The (100) surface of Ta4WC5 (C2/m) (9.0 Å film) was studied in DFT-r2SCAN, where its mean distance to the nearest neighbour equals 2.090 Å, its distance between the film's outermost nuclei equals 7.832 Å and its shortest distance between two atoms equals 1.990 Å.
Within DFT-r2SCAN, the (001) surface of CoGe (Pnma) (12.1 Å film) is found to have a mean distance to the nearest neighbour of 2.314 Å, a distance between the film's outermost nuclei of 11.02 Å and a shortest distance between two atoms of 2.292 Å.
a (100)-oriented Ba2As surface (I4/mmm) (9.8 Å film) was studied in DFT-PBEsol, where its mean distance to the nearest neighbour equals 3.259 Å, its distance between the film's outermost nuclei equals 9.153 Å and its shortest distance between two atoms equals 3.155 Å.
Within DFT-PBEsol, a (0001) slab of TiZn3 (about 8 Å thick, with Cd for the outermost Zn) is found to have a mean distance to the nearest neighbour of 2.658 Å, a height between the outermost atoms of 7.291 Å and a distance from a replaced site to the nearest atom of the rest of the film of 2.841 Å.
Within DFT-r2SCAN, the (100) surface of SrPd4In6 (I-42m) (10.5 Å film) is found to have a mean distance to the nearest neighbour of 2.732 Å, a distance between the film's outermost nuclei of 9.341 Å and a shortest distance between two atoms of 2.611 Å.
Within DFT-HSE06, the (010) surface of Cd2HgSeTe2 (Cm) (4.5 Å film) is found to have a mean distance to the nearest neighbour of 2.651 Å, a distance between the film's outermost nuclei of 2.983 Å and a shortest distance between two atoms of 2.578 Å.
Within DFT-r2SCAN, a (10-10)-oriented Ca3PtGa3Sn2 surface (P-62m) (6.2 Å film) is found to have a mean distance to the nearest neighbour of 2.807 Å, a distance between the film's outermost nuclei of 5.024 Å and a shortest distance between two atoms of 2.662 Å.
Within r2SCAN+rVV10, a two-dimensional crystal of GST-124 (R3m) (2 layers) is found to have a mean distance to the nearest neighbour of 2.966 Å, a height between the outermost atoms of 25.20 Å and a mean spacing of the layers of 14.16 Å.
Within DFT-r2SCAN, a (100)-oriented LaScTiIr2 surface (I-4m2) (4.3 Å film) is found to have a mean distance to the nearest neighbour of 2.533 Å, a distance between the film's outermost nuclei of 2.888 Å and a shortest distance between two atoms of 2.361 Å.
a (001)-oriented Cs2Po5 surface (C2/m) (10.6 Å film) was studied in DFT-r2SCAN, where its mean distance to the nearest neighbour equals 3.297 Å, its distance between the film's outermost nuclei equals 8.879 Å and its shortest distance between two atoms equals 3.031 Å.
a (100)-oriented AgCuIn2S4 surface (I-42m) (11.3 Å film) was studied in DFT-r2SCAN, where its mean distance to the nearest neighbour equals 2.353 Å, its distance between the film's outermost nuclei equals 11.88 Å and its shortest distance between two atoms equals 2.218 Å.
The (010) surface of Ru2AgCu3 (Amm2) (7.5 Å film) was studied in DFT-PBEsol, where its mean distance to the nearest neighbour equals 2.409 Å, its distance between the film's outermost nuclei equals 6.409 Å and its shortest distance between two atoms equals 2.227 Å.
Within DFT-HSE06, a (100)-oriented RbLiZnO2 surface (C2/m) (14.3 Å film) is found to have a mean distance to the nearest neighbour of 2.124 Å, a distance between the film's outermost nuclei of 13.32 Å and a shortest distance between two atoms of 1.732 Å.
Within HSE06+D3, a two-dimensional crystal of InAlS3 (Cmc2_1) (1 layer) is found to have a mean distance to the nearest neighbour of 2.307 Å, a height between the outermost atoms of 7.131 Å, a lattice constant a of 3.749 Å and a lattice constant b of 6.133 Å.
Within DFT-r2SCAN, a (110)-oriented Y3Au2Ga surface (P4/mmm) (5.0 Å film) is found to have a mean distance to the nearest neighbour of 2.927 Å, a distance between the film's outermost nuclei of 2.708 Å and a shortest distance between two atoms of 2.892 Å.
The (100) surface of SrAuCuSi2 (I-4m2) (6.4 Å film) was studied in DFT-r2SCAN, where its mean distance to the nearest neighbour equals 2.570 Å, its distance between the film's outermost nuclei equals 4.605 Å and its shortest distance between two atoms equals 2.366 Å.
Within DFT-PBEsol, a (001) film of Ta2Pt4Ni3 (about 8 Å thick (on the ordered crystal's own axes), with Pd for the outermost Ni) is found to have a mean distance to the nearest neighbour of 2.648 Å, a height between the outermost atoms of 6.931 Å and a distance from a replaced site to the nearest atom of the rest of the film of 2.684 Å.
Within DFT-r2SCAN, a (10-11)-oriented AlP3 surface (R-3m) (10.2 Å film) is found to have a mean distance to the nearest neighbour of 2.263 Å, a distance between the film's outermost nuclei of 7.521 Å and a shortest distance between two atoms of 2.190 Å.
Within DFT-PBEsol, the (100) surface of Co3Si (I4/mmm) (3.5 Å film) is found to have a mean distance to the nearest neighbour of 2.356 Å, a distance between the film's outermost nuclei of 1.916 Å and a shortest distance between two atoms of 2.349 Å.
Within DFT-PBEsol, a (001)-oriented Au3Ag7 surface (C2/m) (14.3 Å film) is found to have a mean distance to the nearest neighbour of 2.814 Å, a distance between the film's outermost nuclei of 12.80 Å and a shortest distance between two atoms of 2.773 Å.
The (010) surface of Nb2AsP (Imm2) (15.3 Å film) was studied in DFT-r2SCAN, where its mean distance to the nearest neighbour equals 2.534 Å, its distance between the film's outermost nuclei equals 13.86 Å and its shortest distance between two atoms equals 2.361 Å.
a (101)-oriented Ir2NiO6 surface (P4_2/mnm) (8.0 Å film) was studied in DFT-PBEsol, where its mean distance to the nearest neighbour equals 1.841 Å, its distance between the film's outermost nuclei equals 9.404 Å and its shortest distance between two atoms equals 1.691 Å.
The (100) surface of CaCu2O3 (Pmmn) (8.1 Å film) was studied in DFT-r2SCAN, where its mean distance to the nearest neighbour equals 1.914 Å, its distance between the film's outermost nuclei equals 6.229 Å and its shortest distance between two atoms equals 1.803 Å.
a (010)-oriented IrPdSi2 surface (P2_1/m) (10.5 Å film) was studied in DFT-r2SCAN, where its mean distance to the nearest neighbour equals 2.366 Å, its distance between the film's outermost nuclei equals 8.592 Å and its shortest distance between two atoms equals 2.299 Å.